Computed values

harmonic transition-state theory on optB88-vdW//rev-vdW-DF2 predicts that the elementary step CH₃OH* ⟶ CH₂OH* + H* on a Ru(101̄5) surface precovered with 2,3-dimethylbutadiene at 1.2 nm⁻² (1.69 nm² cell, dmbd: 2,3-dimethylbutadiene) (remark: the same calculation in rev-vdW-DF2 missed its lab check on clean surfaces' barriers) has a log10 of the forward rate constant in s⁻¹ (200 °C) of 8.2, a log10 of the forward rate constant in s⁻¹ (300 °C) of 8.8, a log10 of the forward rate constant in s⁻¹ (400 °C) of 9.2 and a log10 of the backward rate constant in s⁻¹ (300 °C, per site at unit coverages) of 4.4.
harmonic transition-state theory on r2SCAN+rVV10//rev-vdW-DF2 gives the formation of CH₂OH* and H* from CH₃OH* on the Ir(211) slab with EtCp preadsorbed at a surface density of 1.6 nm⁻² (in-plane cell area 1.82 nm²) (remark: the same calculation in rev-vdW-DF2 missed its lab check on clean surfaces' barriers; the barrier may be too high, as the path starts above the reactants' lowest state) a log10 of the forward rate constant in s⁻¹ (200 °C) of 9.1, a log10 of the forward rate constant in s⁻¹ (300 °C) of 9.7, a log10 of the forward rate constant in s⁻¹ (400 °C) of 10.1 and a log10 of the backward rate constant in s⁻¹ (300 °C, per site at unit coverages) of 1.9.